(11-20) NiP2O6 surface (P-31m, No. 162), t_film = 9.0 Å by DFT-PBEsol (remark: not the ground state) -> surface formation energy 1.3 J m-2
(100) KNa2AsO4 surface (I-42m, No. 121), t_film = 8.6 Å by DFT (LDA) (remark: doubtful: it includes the strain energy of another functional's geometry) -> surface formation energy 0.7 J m-2
lanthanum gold oxide LaAuO2 (R-3m, No. 166), (11-20)-oriented surface, t_film = 3.9 Å by PBEsol+D3 -> surface formation energy 1.0 J m-2
cubic BAs (F-43m), (110) surface, 10.2 Å film by DFT-PBEsol (remark: doubtful: it includes the strain energy of another functional's geometry) -> surface formation energy 1.7 J m-2